compound & case & theory & remark & mean S-Ti ICOHP (added S bonded to 2 Ti) [eV] & mean S-Ti bond order ICOBI (added S bonded to 2 Ti) \\
\hline
initially bare anatase TiO2(001), after replacing 5.5 O per nm² by S & 1.28 nm² cell & r2SCAN+rVV10 & from a provisional projection; the starting surface has a lower form & -4.39 & 1.03 \\